{"formula": "MgSc2CSn", "sg": "P4/mmm", "xc": "WC", "density of states within about 0.2 eV of the Fermi energy [states/eV per atom]": 0.148}
{"formula": "Mn4GaPb3", "sg": "R3", "case": "same cell size and shape as Mn4GaGe3", "xc": "DFT (PBEsol)", "density of states within about 0.2 eV of the Fermi energy [states/eV per atom]": 0.745, "spin polarisation of the electronic states near the Fermi level [%]": -1.33, "maximum site-projected spin moment [μ_B]": 1.656}
{"formula": "In2S2Te", "sg": "Immm", "xc": "DFT (PBEsol)", "density of states within about 0.2 eV of the Fermi energy [states/eV per atom]": 0.255, "Hill shear modulus [GPa]": 19.14, "E_VRH [GPa]": 49.56, "Poisson's ratio (Voigt–Reuss–Hill average)": 0.295, "isotropic aggregate V_P [km/s]": 3.551, "transverse wave speed c_T in a polycrystalline solid [km/s]": 1.915}
{"formula": "Ti2VPtN", "sg": "P4/mmm", "case": "-1% isotropic strain within the (110) plane", "xc": "DFT (PBEsol)", "density of states within about 0.2 eV of the Fermi energy [states/eV per atom]": 0.677, "E(ε) − E(0) [meV per atom]": 3.776, "average in-plane stress (tensile positive) [GPa]": -4.550}
{"formula": "Pt2MnGa", "sg": "Fm-3m", "xc": "TPSS", "density of states within about 0.2 eV of the Fermi energy [states/eV per atom]": 0.501, "average electron speed at the Fermi level [10⁵ m/s]": 6.378, "spin polarisation of the electronic states near the Fermi level [%]": -17.39, "maximum site-projected spin moment [μ_B]": 3.784}
{"formula": "TaNbRu2Co2", "sg": "Imm2", "xc": "hybrid DFT (HSE06)", "density of states within about 0.2 eV of the Fermi energy [states/eV per atom]": 0.971}
{"formula": "In2O", "sg": "Imma", "xc": "DFT (PBEsol)", "density of states within about 0.2 eV of the Fermi energy [states/eV per atom]": 0.296}
{"formula": "CaCu4In2Sn", "sg": "R-3m", "xc": "DFT (r2SCAN)", "density of states within about 0.2 eV of the Fermi energy [states/eV per atom]": 0.369}
{"formula": "TaNb3AsP3", "sg": "Cm", "case": "at 5 GPa", "xc": "DFT (r2SCAN)", "density of states within about 0.2 eV of the Fermi energy [states/eV per atom]": 0.120}
{"formula": "SrMg2Au2In2", "sg": "R-3m", "xc": "hybrid DFT (HSE06)", "density of states within about 0.2 eV of the Fermi energy [states/eV per atom]": 0.337}
{"formula": "FeCo2Rh", "sg": "I-4m2", "case": "same cell size and shape as FeIr2Rh", "xc": "v2-sregTM", "density of states within about 0.2 eV of the Fermi energy [states/eV per atom]": 0.886, "average electron speed at the Fermi level [10⁵ m/s]": 3.241, "spin polarisation of the electronic states near the Fermi level [%]": -59.31, "maximum site-projected spin moment [μ_B]": 2.956}
{"formula": "IrPd5", "sg": "C2/m", "case": "same cell size and shape as IrNi5", "xc": "optB88-vdW", "density of states within about 0.2 eV of the Fermi energy [states/eV per atom]": 1.157}
{"formula": "K2MgCoH6", "sg": "P-3m1", "xc": "DFT (r2SCAN)", "density of states within about 0.2 eV of the Fermi energy [states/eV per atom]": 0.298}
{"formula": "HfPd5", "sg": "Cmmm", "xc": "r2SCAN+rVV10", "density of states within about 0.2 eV of the Fermi energy [states/eV per atom]": 0.357}
{"formula": "VCrB2", "sg": "Amm2", "xc": "revTPSS", "density of states within about 0.2 eV of the Fermi energy [states/eV per atom]": 0.549, "average electron speed at the Fermi level [10⁵ m/s]": 3.512}
{"formula": "Pt2NiTi3", "sg": "R3m", "xc": "DFT (PBEsol)", "density of states within about 0.2 eV of the Fermi energy [states/eV per atom]": 1.060}
{"formula": "SrMg2InGe", "sg": "I4mm", "case": "3 GPa", "xc": "DFT (PBEsol)", "density of states within about 0.2 eV of the Fermi energy [states/eV per atom]": 0.267}
{"formula": "MgMnCoPt", "sg": "F-43m", "xc": "r2SCAN+rVV10", "density of states within about 0.2 eV of the Fermi energy [states/eV per atom]": 0.775, "average electron speed at the Fermi level [10⁵ m/s]": 2.829, "spin polarisation of the electronic states near the Fermi level [%]": -54.31, "maximum site-projected spin moment [μ_B]": 3.737}
{"formula": "NbAu", "sg": "P4/mmm", "case": "(001)-plane biaxial strain: +2%, cell clamped out of plane", "xc": "hybrid DFT (HSE06)", "density of states within about 0.2 eV of the Fermi energy [states/eV per atom]": 0.597, "average electron speed at the Fermi level [10⁵ m/s]": 6.755, "E(ε) − E(0) [meV per atom]": 18.11, "average in-plane stress (tensile positive) [GPa]": 7.925}
{"formula": "SrLaZn2Si2", "sg": "P-3m1", "case": "+0.75% isotropic strain within the (0001) plane", "xc": "hybrid DFT (HSE06)", "density of states within about 0.2 eV of the Fermi energy [states/eV per atom]": 0.317}
{"formula": "Fe7Ni2", "sg": "P-3m1", "case": "+3.6% isotropic strain within the (0001) plane", "xc": "DFT (r2SCAN)", "density of states within about 0.2 eV of the Fermi energy [states/eV per atom]": 0.573, "spin polarisation of the electronic states near the Fermi level [%]": -54.33, "maximum site-projected spin moment [μ_B]": 3.083, "atomic orbital magnetic moment (most magnetic element) [μ_B]": 0.050, "E(ε) − E(0) [meV per atom]": 33.95, "average in-plane stress (tensile positive) [GPa]": 12.29}
{"formula": "LaAgIn5", "sg": "P4/mmm", "xc": "optB88-vdW", "density of states within about 0.2 eV of the Fermi energy [states/eV per atom]": 0.454}
{"formula": "Zr2MnRh", "sg": "Cmmm", "xc": "WC", "density of states within about 0.2 eV of the Fermi energy [states/eV per atom]": 0.454}
{"formula": "Hf5Ir", "sg": "C2/m", "xc": "hybrid DFT (HSE06)", "density of states within about 0.2 eV of the Fermi energy [states/eV per atom]": 0.721}
{"formula": "CrFe2Ni5", "sg": "I4/mmm", "case": "(001)-plane biaxial strain: -3%, cell clamped out of plane", "xc": "DFT (r2SCAN)", "remark": "doubtful: it relaxed to a cell whose proportions differ from the given one's by over 8%", "density of states within about 0.2 eV of the Fermi energy [states/eV per atom]": 0.890, "spin polarisation of the electronic states near the Fermi level [%]": -14.63, "maximum site-projected spin moment [μ_B]": 2.986, "E(ε) − E(0) [meV per atom]": 24.30, "average in-plane stress (tensile positive) [GPa]": -9.498}
{"formula": "In4BAs4Sb", "sg": "R3m", "xc": "TM", "density of states within about 0.2 eV of the Fermi energy [states/eV per atom]": 0.074}
{"formula": "AgSnSb", "sg": "P3m1", "case": "-0.5% biaxial strain in the (0001) plane", "xc": "vdW-DF-C09", "remark": "doubtful: it relaxed to a cell whose proportions differ from the given one's by over 8%", "density of states within about 0.2 eV of the Fermi energy [states/eV per atom]": 0.503, "average electron speed at the Fermi level [10⁵ m/s]": 9.063, "E(ε) − E(0) [meV per atom]": 0.027, "average in-plane stress (tensile positive) [GPa]": -0.227}
{"formula": "MoReS4", "case": "sheet, +4.5% biaxial strain in its plane", "xc": "optB88-vdW", "density of states within about 0.2 eV of the Fermi energy [states/eV per atom]": 0.418, "E(ε) − E(0) [meV per atom]": 28.63, "average in-plane stress σ_2D (+ tensile, − compressive) [N/m]": 3.764}
{"formula": "Si3Sb4", "sg": "C2/m", "case": "7.5 GPa", "xc": "DFT (PBEsol)", "density of states within about 0.2 eV of the Fermi energy [states/eV per atom]": 0.455}
{"formula": "Ge3Te4", "sg": "R-3m", "case": "at 3 GPa", "xc": "rev-vdW-DF2", "remark": "doubtful", "density of states within about 0.2 eV of the Fermi energy [states/eV per atom]": 0.522}
{"formula": "NiAgAl2", "sg": "Fm-3m", "xc": "GAM", "density of states within about 0.2 eV of the Fermi energy [states/eV per atom]": 0.238, "average electron speed at the Fermi level [10⁵ m/s]": 10.57, "Hill shear modulus [GPa]": 49.98, "E_VRH [GPa]": 132.3, "elastic constant C11 [GPa]": 151.0, "elastic constant C12 [GPa]": 112.0}
{"formula": "BaRhIrSn2", "sg": "I-4m2", "case": "-1.2% isotropic strain within the (100) plane", "xc": "hybrid DFT (HSE06)", "density of states within about 0.2 eV of the Fermi energy [states/eV per atom]": 0.267, "E(ε) − E(0) [meV per atom]": 2.782, "average in-plane stress (tensile positive) [GPa]": -1.573}